Simulation summary

When gaseous NiOI (name: iodooxonickel) is calculated with binary-encounter-Bethe (BEB) theory on G0W0 levels//ωB97X-D3(BJ) (remark: not checked against measurements), the total electron-impact ionization cross section at 10 eV is 0.0324 Å², the total electron-impact ionization cross section at 12 eV is 0.834 Å², the total electron-impact ionization cross section at 15 eV is 2.41 Å², the total electron-impact ionization cross section at 20 eV is 4.68 Å², the total electron-impact ionization cross section at 30 eV is 7.50 Å² and the total electron-impact ionization cross section at 50 eV is 9.58 Å². We ran HSE06 on a chlorine dopant on an oxygen site paired with a gallium dopant on a zirconium site (ClO–GaZr) in m-ZrO2 (charge -1, spin 1/2, on the O site with 3 Zr at a mean 2.09 Å, about C1 symmetry, nucleus: Zr with 7 O at 2.07 to 2.27 Å, 3.18 Å from the atom with the most spin) (remark: hardly checked against measurements for such a metal; this charge is never the stable one; the orbital term is left out, and may be large; the isotropic part lacks core polarization) and found that its Zr-91 spin-dipolar hyperfine constant A_dip (A∥ = A_iso + 2A_dip) is -6.87 MHz.